DFT results

Al2O3/InP(001) stack (In-terminated substrate), P atom (bonded to 4 In at 2.52 to 2.65 Å; 2.0 Å into the InP from the interface) in a stack by HSE06 hybrid DFT (remark: one small model of the interface) -> ground-state intrinsic atomic orbital (IAO) charge on the phosphorus atom -0.35 e